Simulation summary

## orthorhombic CuRhSnS4 in Imma
r²SCAN results
hole eff. mass (a direction): 0.49 m₀
hole eff. mass (c direction): 1.6 m₀
hole mass along the b-axis: 2.4 m₀

## NbTeBr3 in P2/c
r²SCAN+rVV10 results
hole effective mass at 7 degrees from the crystallographic a direction: 1.2 m₀
hole effective mass at 7 degrees from the direction perpendicular to the ab plane: 1.9 m₀
hole mass along the b-axis: 48 m₀